DFT results

| Compound | Space group | System | Theory | Remark | Result | expt. |
|---|---|---|---|---|---|---|
| GaInNAs | R3m | (0001)-plane biaxial strain: -3% | PBEsol | - | lowest zone-centre optic mode frequency (negative when imaginary) 26.92 cm⁻¹ | - |
| AuRbKBr3Cl | Pm | - | optB88-vdW | - | E_form -1.38 eV atom⁻¹ | - |
| SnLiCsS2 | C2/m | - | N12 | - | electron band mass 0.48 m_0 | - |
| Cu4As | I4/m | - | PET-OMAD-S (machine-learned potential) | - | G_Hill 26.49 GPa; aggregate Young's modulus Y (VRH) 74.26 GPa; elastic constant C11 160.1 GPa; elastic constant C12 97.08 GPa; elastic constant C13 119.1 GPa; elastic constant C33 145.8 GPa | - |
| PbCaSr2S4 | P2/m | - | PBEsol | - | total (electronic + ionic) dielectric constant 16.7 | - |
| InZnLu2 | P4/mmm | - | PBEsol | - | density of states N(E) averaged over approximately EF ± 0.4 eV 0.611 states/eV per atom; maximum zone-centre vibrational frequency of the computational cell 156.9 cm⁻¹ | - |
| PtCuPd4Fe2 | Cmmm | external pressure of 8 GPa | r2SCAN | - | cell volume per atom 13.5 Å3/atom | - |
| Cu2BaGeSe4 | I222 | (001)-plane biaxial strain: +0.75% | PET-MAD-S 1.6+D3(BJ) (machine-learned potential) | without LO-TO splitting | highest phonon wavenumber at q = 0 (without LO–TO splitting) 271 cm⁻¹ | - |
| ordered Mo0.5W0.5Ge2 | Cmmm | - | r2SCAN | - | cell volume per atom 15.0 Å3/atom | - |
| Heusler AlCo2Ta | - | under biaxial strain of -2.25% in the (001) plane, other dimensions fixed | HSE06 | - | magnetization M 0.50 μB/atom | unstrained AlCo2Ta (L2_1, Fm-3m): saturation moment per atom = 0.375 μB |
| Rb2TeBrCl5 | Cm | - | SevenNet-l3i5 (machine-learned potential) | - | bulk modulus 8 GPa | - |
| MoV4 | R-3m | external pressure of 12 GPa | r²SCAN+SOC | - | density of states N(E) averaged over approximately EF ± 0.2 eV 1.273 states/eV per atom | - |